{"formula": "SrAm2Se4", "sg": "I-42d", "xc": "r2SCAN+rVV10", "Fermi-level DOS including spin-orbit effects [per eV per atom]": 1.00}
{"formula": "CaPuGe2O7", "sg": "C2", "xc": "r2SCAN+U", "depth of the other spin channel's band edge below the valence band maximum [eV]": 1.04, "width of the fully spin-polarized energy window above the CBM [eV]": 0.98}
{"formula": "Ba2LaTaO6", "sg": "R-3", "xc": "r²SCAN", "V_zz(Ba) [×10²¹ V/m²]": 5.83, "EFG asymmetry parameter η at the Ba site": 0.00, "Ba NQCC (absolute value) [MHz]": 33.3, "max. NQR freq. (Ba) [MHz]": 16.6, "V_zz(La) [×10²¹ V/m²]": 6.87, "EFG asymmetry parameter η at the La site": 0.00}
{"formula": "Cu4FeGe2S7", "sg": "C2", "xc": "r²SCAN", "largest spin magnetic moment in an atom-centered sphere [μ_B]": 3.20}